formula	space group	method	result
(C4H6O2N2)(C2H2O4)·2H2O	P-1	r²SCAN+rVV10	m*_DOS (electrons) 11 m_0; CB effective density of states at 300 K 8.8e+20 per cm³; energy separation between the two lowest conduction bands 0.85 eV; hole effective mass mh* 15 m_0; DOS effective mass m*_DOS (holes) 16 m_0; effective valence band density of states (300 K) 1.7e+21 per cm³
Fe5Ti3O12	P1	r²SCAN+U	m*_DOS (electrons) 17 m_0; CB effective density of states at 300 K 1.7e+21 per cm³; energy distance to the next-lowest conduction band with the same spin orientation 0.02 eV; ΔE from CBM to opposite-spin CBM 0.00 eV; hole effective mass mh* 19 m_0; DOS effective mass m*_DOS (holes) 12 m_0
FrCrTe2	R3m	r²SCAN+rVV10	m*_DOS (electrons) 6.6 m_0; CB effective density of states at 300 K 4.2e+20 per cm³; energy distance to the next-lowest conduction band with the same spin orientation 0.17 eV; hole effective mass mh* 0.95 m_0; DOS effective mass m*_DOS (holes) 2.1 m_0; effective valence band density of states (300 K) 7.7e+19 per cm³
BiAmV2O8	I-4m2	r²SCAN	m*_DOS (electrons) 24 m_0; CB effective density of states at 300 K 2.9e+21 per cm³; energy distance to the next-lowest conduction band with the same spin orientation 0.83 eV; hole effective mass mh* 16 m_0; DOS effective mass m*_DOS (holes) 9.4 m_0; effective valence band density of states (300 K) 7.2e+20 per cm³